First-principles data

a single Rh adatom at an A-type step on Rh(111) with Bi in every other edge site was studied in transition-state theory on RPBE with PBEsol's prefactor (remark: the same calculation in r2SCAN+rVV10 missed its lab check on barriers; the adatom is metastable, as it's lower once it enters or rearranges the surface; the added element's arrangement is assumed; the prefactor is assumed, and may be tenfold off; only a scale, as the barrier is under 3 kT), where its terrace hopping rate per path at 250 °C equals 2.8e+11 s⁻¹ and its terrace hopping rate per path at 400 °C equals 5e+11 s⁻¹. a lone Pd adatom on stepped Cu(111) at the B step (triangular microfacet) was studied in transition-state theory on PBEsol with r2SCAN+rVV10's prefactor (remark: the same calculation in r2SCAN+rVV10 missed its lab check on barriers; only a scale, as the barrier is under 3 kT), where its terrace hopping rate per path at 25 °C equals 3.2e+11 s⁻¹, its terrace hopping rate per path at 100 °C equals 4.5e+11 s⁻¹, its terrace hopping rate per path at 250 °C equals 6.7e+11 s⁻¹ and its terrace hopping rate per path at 400 °C equals 8.3e+11 s⁻¹.